Simulation summary

With r²SCAN+rVV10, we obtain for the band of the skeletal bend at Mo bonded to four O (mixed with the motion of the slab's own bonds; one mode per cell) at the reacting site after the step O-H* + O-MoO2Cl* → (O)2MoO2* + HCl (earlier: MoO2Cl2 binds at O-H and loses Cl as HCl) on Si(100)-(2×1) surface made up of H–Si–Si–OH dimers with all OH groups on one side of the row (1.2 nm² per periodic cell) (remark: not checked against measurements; the product may have lower forms; less sure, as it couples to atoms that were held) an infrared band strength per cell for out-of-plane polarisation of 0.0 km/mol.
Calculations on the band of the symmetric C-H stretch of CH3 bonded to C (one mode per cell) at the reacting site before the step O-H* + O-Ru(EtCp)* → (O)2Ru* + EtCpH (earlier: Ru(EtCp)(dmpd) binds at O-H and loses dmpd as Hdmpd; dmpd = 2,4-dimethylpentadienyl) on amorphous SiO₂ with a surface OH density of 4.1 nm⁻² (1.5 nm² per periodic cell) with DFT-PBEsol (remark: not checked against measurements; one small patch, and a learned potential made the glass; rough, from few k-points) yield an I_IR per cell (in-plane, x + y) of 4.3 km/mol.